| Crystal | Symmetry | Case | experimental value | Method | Result |
|---|---|---|---|---|---|
| Hf2NiPt | No. 11 | spin polarization neglected | - | r2SCAN meta-GGA | mean atomic volume 17 Å^3/atom |
| cubic perovskite lanthanum titanium trioxide | - | double counting: following, kelvin: 600 | LaTiO3 (orthorhombic perovskite, Pbnm, Pnma): band gap 0.2 eV | PBEsol+DMFT at 600 K, paramagnetic | paramagnetic DMFT band gap 0.0 eV; DMFT mass enhancement 1.4; Sommerfeld constant per formula unit calculated within DMFT 7.5 mJ/(mol K²); largest long-lived local moment along one axis in paramagnetic DMFT 0.2 μB; maximum root-mean-square z component of the instantaneous local moment in DMFT 1.31 μB |